Computed values

compound	space group	system	theory	result
Si7C4Ge3	Imm2	-1.5% biaxial strain in the (001) plane	DFT-PBEsol	cell length a 3.240 angstrom; b lattice parameter 23.61 angstrom; lattice parameter c 5.052 angstrom; density ρ 3.975 g/cm^3; mean NN distance 2.006 angstrom; minimum first-shell coordination distance d_min of Ge 2.297 angstrom
InAl2P3	Pmm2	+2% uniaxial strain along [010]	DFT (r2SCAN)	cell length a 3.963 angstrom; b lattice parameter 12.15 angstrom; lattice parameter c 5.550 angstrom; density ρ 3.252 g/cm^3; mean NN distance 2.406 angstrom; minimum first-shell coordination distance d_min of P 2.369 angstrom